{"compound": "AgCuPbSiTe4", "space_group": "I-4", "method": "DFT (r2SCAN)", "calculated density [g cm⁻³]": 6.017, "mean nearest-neighbor separation [Å]": 2.657, "lattice parameter along the a axis [Å]": 6.704, "c-axis length [Å]": 11.26, "average distance from the Pb site to its 4 nearest neighbors [Å]": 3.165}